Computed values

Cs2NaCeCl6 in Fm-3m, Rb substituting for Cs, 1 in 8 by PET-OMat-S (machine-learned potential) -> substitution energy 0.26 eV